Simulation summary

formula  space group  case  method  avg. 1NN radial relaxation around the defect (+ outward, − inward) [angstrom]  largest atomic shift in the host crystal [angstrom]
Hf3ZrC4  Pmmm  neutral C vacancy (site 1 of 3), 32-atom cell  r²SCAN  0.080  0.088